When LaCr7O12 (Im-3, no. 204) is calculated with r2SCAN meta-GGA, the ρ_calc is 5.71 g cm⁻³, the decomposition energy (negative if stable) is 169 meV atom⁻¹ and the cohesive energy is 5.58 eV atom⁻¹.
We ran r2SCAN meta-GGA on cubic hafnium molybdate (P213, no. 198) and found that its magnetization M is 0.00 Bohr magnetons per atom.
When Nb4CoGe (P4/mcc, no. 124) (spin-orbit: if heavy) is calculated with r²SCAN with the coupling to phonons, the γ (r2SCAN, with SOC correction if any) is 18.75 mJ/(mol K²).
We ran r2SCAN meta-GGA on a (001)-oriented surface of Pb4TiSn2TeO13 (P21, no. 4) and found that its VBM depth below vacuum is 6.59 eV.